Calculations on NiPd3Ge4 [Pm] with r²SCAN yield a states at the Fermi level per eV per atom of its element (Ni 3d) of 0.38, a states at the Fermi level per eV per atom of its element (Pd 4d) of 0.17, a states at the Fermi level per eV per atom of its element (Ge 4s) of 0.069 and a states at the Fermi level per eV per atom of its element (Ge 4p) of 0.24.